Q: What does SevenNet-0 (machine-learned potential) give for Mo8NbTa in P4/n (superlattice, 2/2 stacking)?
A: The average volume per atom is 16.4 Å3/atom.

Task: estimate the DFT (PBEsol) result for inverse Heusler CoMn2Si in F-43m.
Answer: near-Fermi-level density of states (DOS, window half-width ≈ 0.4 eV) 0.713 states/eV per atom, spin polarization P close to the Fermi level 70.80 % and maximum local spin moment 2.478 Bohr magnetons

Task: estimate the WC result for CrFePt6 in P4/mmm (1 + 1 superlattice).
Answer: total magnetic moment per atom 0.90 μB/atom

Q: What does rev-vdW-DF2 give for TlAgS in P4/nmm?
A: The harmonic average of the effective mass of holes over crystal directions is 0.695 m0 and the median photon energy hν for optical transitions is 2.736 eV.